compound, system, method, remark, change in the same atom's Si 2p binding energy on introducing the defect [eV], contribution of initial-state effects to the silicon 2p XPS shift compared with the same atom without the defect [eV], final-state term of ΔEB(Si 2p) relative to the same atom in the defect-free model [eV]
SiO2/Si(111) stack, Si atom (bonded to 4 Si at 2.38 to 2.48 Å; 1.4 Å from the defect's centre; 0.4 Å into the Si from the interface) at an O vacancy (charge 0; 1.0 Å into the amorphous SiO2 from the interface) in a stack, PBEsol ΔSCF on HSE06 geometries, atoms' shifts narrowly missed their lab check; one small model of the interface; the frozen core made Si's shifts 12% too large in test molecules, -0.59, -0.34, -0.25